Computed values

| formula | space group | functional | result |
|---|---|---|---|
| tetragonal Sn₃Cu₄Sr₂Ge | P4̄m2 | r2SCAN | mean Sr Bader volume 19.1 Å3; mean Cu Bader volume 17.9 Å3; mean Sn Bader volume 26.6 Å3; mean Ge Bader volume 23.1 Å3 |
| cubic ZrHfBa₂Se₆ | Fm3̄m | r2SCAN+rVV10 | mean Ba Bader volume 29.4 Å3; mean Hf Bader volume 12.6 Å3; mean Zr Bader volume 12.8 Å3; mean Se Bader volume 33.4 Å3 |
| rhombohedral ScEr₃Tl₄S₈ | R3̄m | r2SCAN+rVV10 | mean Tl Bader volume 28.5 Å3; mean Er Bader volume 14.7 Å3; mean Sc Bader volume 10.5 Å3; mean S Bader volume 28.1 Å3 |
| monoclinic Nb₁₃NaO₃₃ | C2/m | r2SCAN | mean Na Bader volume 10.7 Å3; mean Nb Bader volume 9.4 Å3; mean O Bader volume 15.5 Å3 |
| orthorhombic Ga₅PtSc₆ | Cmmm | r2SCAN | mean Sc Bader volume 11.8 Å3; mean Pt Bader volume 29.1 Å3; mean Ga Bader volume 24.6 Å3 |
| triclinic C₁₆H₁₇F₃N₂O₂ | P1̄ | r2SCAN+rVV10 | mean C Bader volume 9.0 Å3; mean H Bader volume 6.5 Å3; mean O Bader volume 16.0 Å3; mean N Bader volume 12.0 Å3; mean F Bader volume 14.9 Å3 |
| orthorhombic Zn₁₁Sm₃ | Immm | r2SCAN | mean Sm Bader volume 19.1 Å3; mean Zn Bader volume 17.6 Å3 |
| matlockite-type strontium fluorobromide | - | r2SCAN | mean Sr Bader volume 17.4 Å3; mean Br Bader volume 34.7 Å3; mean F Bader volume 13.8 Å3 |
| tetragonal Rh₉Ni₂Co | P4/mmm | r2SCAN | mean Co Bader volume 10.0 Å3; mean Ni Bader volume 10.4 Å3; mean Rh Bader volume 14.2 Å3 |
| monoclinic MoLa₂SiO₈ | P2₁/c | r2SCAN | mean La Bader volume 17.8 Å3; mean Mo Bader volume 9.8 Å3; mean Si Bader volume 2.8 Å3; mean O Bader volume 14.0 Å3 |
| monoclinic RhK₂Rb₂O₄ | C2/m | r2SCAN | mean Rb Bader volume 25.8 Å3; mean K Bader volume 19.5 Å3; mean Rh Bader volume 17.1 Å3; mean O Bader volume 17.1 Å3 |
| NiZn2In | Cmcm | r2SCAN | mean Ni Bader volume 14.1 Å3; mean Zn Bader volume 14.6 Å3; mean In Bader volume 19.4 Å3 |
| orthorhombic RhZr₂Hf | Cmcm | r2SCAN | mean Hf Bader volume 19.5 Å3; mean Zr Bader volume 19.1 Å3; mean Rh Bader volume 24.6 Å3 |
| tetragonal InZnNi₆ | P4/mmm | r2SCAN | mean Ni Bader volume 11.7 Å3; mean Zn Bader volume 10.7 Å3; mean In Bader volume 13.8 Å3 |
| hexagonal SnHfCu₂ | P6₃/mmc | r2SCAN | mean Cu Bader volume 14.9 Å3; mean Hf Bader volume 14.8 Å3; mean Sn Bader volume 21.7 Å3 |
| tetragonal Cu₂PtMg | I4̄m2 | r2SCAN | mean Mg Bader volume 5.0 Å3; mean Pt Bader volume 22.7 Å3; mean Cu Bader volume 13.5 Å3 |
| monoclinic BiSn₂Ca₈ | C2/m | r2SCAN | mean Ca Bader volume 23.4 Å3; mean Sn Bader volume 64.7 Å3; mean Bi Bader volume 66.5 Å3 |
| triclinic C₂₀H₁₂Cd₃N₂O₁₂ | P1̄ | r2SCAN+rVV10 | mean N Bader volume 11.0 Å3; mean H Bader volume 5.0 Å3; mean Cd Bader volume 15.0 Å3; mean C Bader volume 8.2 Å3; mean O Bader volume 15.3 Å3 |
| orthorhombic Ba₂KP₅ | Cmc2₁ | r2SCAN+rVV10 | mean K Bader volume 21.7 Å3; mean Ba Bader volume 27.2 Å3; mean P Bader volume 27.9 Å3 |
| YCuIn | P63/mmc | r2SCAN | mean Y Bader volume 16.6 Å3; mean Cu Bader volume 20.8 Å3; mean In Bader volume 27.3 Å3 |
| orthorhombic Y₃GeO₂ | Immm | r2SCAN | mean Y Bader volume 15.1 Å3; mean Ge Bader volume 30.4 Å3; mean O Bader volume 15.2 Å3 |
| triclinic C₁₆H₁₄BrCuN₂O | P1̄ | r2SCAN+rVV10 | mean N Bader volume 11.6 Å3; mean H Bader volume 6.7 Å3; mean Cu Bader volume 14.7 Å3; mean C Bader volume 10.0 Å3; mean O Bader volume 16.4 Å3; mean Br Bader volume 37.4 Å3 |
| Ti2RhCu | I4/mmm | r2SCAN | mean Ti Bader volume 10.2 Å3; mean Rh Bader volume 21.4 Å3; mean Cu Bader volume 16.3 Å3 |
| orthorhombic GeNbS₃ | Pnma | r2SCAN+rVV10 | mean Ge Bader volume 20.7 Å3; mean Nb Bader volume 12.3 Å3; mean S Bader volume 26.0 Å3 |